Calculated properties

r2SCAN+rVV10 run on Fe2Co2Pd4As3P (Fmm2), +1.2% shear strain between [010] and [001] finished: density of states N(E) averaged over approximately E_F ± 0.4 eV = 0.742 states/eV per atom, strain energy = 0.166 meV atom⁻¹, shear stress = 0.340 GPa
HSE06 run on SrAl2PbO6 (R32, no. 155) finished: theoretical energy band gap = 0.9 eV